First-principles data

TM gives ordered In0.5Al0.5SbAs2 [I-4] a theoretical band gap of 0.00 eV.
HSE06+D3 predicts that C4CuN3 [Ima2] has a theoretical band gap of 4.15 eV.
hybrid DFT (HSE06) gives CaPbSn2Te4 [Imma] a theoretical band gap of 0.89 eV.
HISS predicts that a (10-10)-oriented CrI6LiRb2 surface [P-3m1] (d_slab = 20.5 Å) has a theoretical band gap of 2.28 eV.
BEEF-vdW predicts that ordered InGaTe1.5S1.5 [Cm] has a theoretical band gap of 0.25 eV.
HSE06+D3 predicts that a sheet of Ca2CdI6 [C2/m] (1 layer) has a theoretical band gap of 3.87 eV.
HISS predicts that a two-dimensional structure of ordered MoS0.5Se1.5 [Pmc21] (1L nanosheet) has a theoretical band gap of 2.12 eV.
hybrid DFT (HSE06) gives a (11-20)-oriented Al2MoTi3 surface [P-3m1] (d_slab = 8.9 Å) a theoretical band gap of 0.00 eV.
GW (G0W0@PBE) predicts that SrSnS2 [Cm] has a theoretical band gap of 0.79 eV.
hybrid DFT (HSE06) predicts that the (110) surface of Ti2Pd3 [Cmcm] (17.8 Å film) has a theoretical band gap of 0.00 eV.
hybrid DFT (HSE06) predicts that a (11-20)-oriented Ba4BrHN2 surface [R-3m] (d_slab = 4.0 Å) has a theoretical band gap of 1.66 eV.
WC gives the (101) surface of RhCo [P4/mmm] (10.5 Å film) a theoretical band gap of 0.00 eV.
rVV10 predicts that a two-dimensional structure of hafnium triselenide (HfSe3) [P21/m] (1L nanosheet) has a theoretical band gap of 0.34 eV. When bulk HfSe3 (ZrSe3 type, P21/m) is measured, the optical gap is 1.02 eV (diffuse reflectance spectroscopy).
rev-vdW-DF2 predicts that BaGa2In6 [P4/mmm] has a theoretical band gap of 0.00 eV.
DFT (LDA) gives HfRuSi2Zr [C2/m] a theoretical band gap of 0.00 eV.
BLYP predicts that CoS2Ti3Zr3 [P-62m] has a theoretical band gap of 0.00 eV.